At the r²SCAN+rVV10 level, Nb(110) on LaOCl(001) (matlockite structure) shows a spacing of 2.04 Å. At the r²SCAN+rVV10 level, Ru(0001)/LaInO3(010) shows a spacing of 1.89 Å. At the r²SCAN+rVV10 level, Pb(111)/YVO4(100) shows a spacing of 2.57 Å. At the r²SCAN+rVV10 level, Pt3Sn(111)/Ta2O5(100) shows a spacing of 2.15 Å. At the r²SCAN+rVV10 level, Sr(111)/diamond-type C(110) shows a spacing of 2.01 Å. At the r²SCAN+rVV10 level, Pd(001) on La2SiO5(100) (X1 oxyorthosilicate structure) shows a spacing of 2.13 Å. According to r²SCAN+rVV10, Nb(110) on NbC(110) (rock salt structure) has a spacing of 1.63 Å. At the r²SCAN+rVV10 level, CoAl(110)/YOF(0001) shows a spacing of 2.32 Å. According to r²SCAN+rVV10, Ni(001) on V-ended SrVO3(001) (cubic perovskite structure) has a spacing of 1.62 Å. According to r²SCAN+rVV10, Pt(111)/Li2O(110) has a spacing of 2.30 Å. At the r²SCAN+rVV10 level, Ir(111)/HfN(001) shows a spacing of 2.37 Å. According to r²SCAN+rVV10, Cr(110)/rutile-type SiO2(100) (remark: the interface didn't stay intact) has a spacing of 1.23 Å. According to r²SCAN+rVV10, Cu(111) on BaSO4(001) (baryte structure) has a spacing of 2.31 Å. At the r²SCAN+rVV10 level, Al(111)/NaF(001) shows a spacing of 2.39 Å. According to r²SCAN+rVV10, TiN(001)/K-terminated KMgF3(001) (remark: the interface didn't stay intact) has a spacing of 2.26 Å. At the r²SCAN+rVV10 level, Co(0001)/Sr-terminated SrHfO3(010) shows a spacing of 2.49 Å. According to r²SCAN+rVV10, Rh(001)/Sr2TiO4(001) has a spacing of 2.33 Å. At the r²SCAN+rVV10 level, Ir(111)/Ta2C(01−12) shows a spacing of 1.83 Å. According to r²SCAN+rVV10, Nb(110)/NbB(010) has a spacing of 2.28 Å. According to r²SCAN+rVV10, Cu3Au(111) on AlN(10−10) (wurtzite structure) has a spacing of 2.18 Å. At the r²SCAN+rVV10 level, Ni(111)/Sn-terminated Zr2SnC(0001) shows a spacing of 2.17 Å. According to r²SCAN+rVV10, Cu3Au(111) on SrMoO4(001) (scheelite structure) has a spacing of 2.17 Å. According to r²SCAN+rVV10, Pt(001)/Zr-terminated SrZrO3(010) has a spacing of 2.07 Å. At the r²SCAN+rVV10 level, Sb(0001)/Ta3N5(110) shows a spacing of 2.44 Å. According to r²SCAN+rVV10, Tl(0001)/MgF2(101) has a spacing of 2.76 Å. At the r²SCAN+rVV10 level, Cu(001)/Na2O(110) shows a spacing of 2.29 Å. According to r²SCAN+rVV10, Pd(111)/WO3(010) has a spacing of 1.74 Å. At the r²SCAN+rVV10 level, Al(001) on ZnF2(110) (rutile structure) shows a spacing of 1.92 Å. At the r²SCAN+rVV10 level, Ir(111)/N-terminated tungsten carbide-type TaN(0001) shows a spacing of 1.91 Å. According to r²SCAN+rVV10, Ta(110)/NiGe(011) has a spacing of 1.90 Å. At the r²SCAN+rVV10 level, Co(0001) on Zr-ended CaZrO3(010) (orthorhombic perovskite structure) shows a spacing of 1.60 Å. According to r²SCAN+rVV10, TiAl(101)/LiAlO2(100) has a spacing of 2.09 Å.